DFT results

| Crystal | System | Functional | Remark | Transition-state energy (relative to the separated reactants) [eV] | Activation barrier (from the adsorbed state) [eV] | Shift of the transition-state energy by the inhibitor (inhibited less uninhibited surface, each at its best site) [eV] | Reaction energy (from the separated reactants to the adsorbed products) [eV] | Reaction energy (from the separated reactants to the separated products) [eV] |
|---|---|---|---|---|---|---|---|---|
| amorphous SiO2 surface with an OH density of 4.1 nm⁻² | reaction O-H* + HfCl4 → O-HfCl3* + HCl at a full inhibitor layer of butylphosphonic acid (bound by BuPO3H2 + OH* → PC4H10O3* + H2O; 3.4 per nm²), less one molecule per cell,, 1.45 nm² of surface per supercell | ωB97M-V//r2SCAN+rVV10 | not checked against measurements; one patch of a glass that a learned potential made; the slab has a lower form | -1.19 | 1.44 | -0.48 | -1.28 | -1.17 |